Calculated properties

Formula  System  Functional  Z*(Al), mean [e]  Z*(Zr), mean [e]  Z*(O), mean [e]
polar orthorhombic (Pca21) ZrO2 with Al on 12.5% of the cation sites and compensating vacancies on 3.12% of the O sites, with the dopants clustered on neighbouring sites  stress-free, Zr28Al4O62 cell  r2SCAN+rVV10  3.28  5.28  -2.59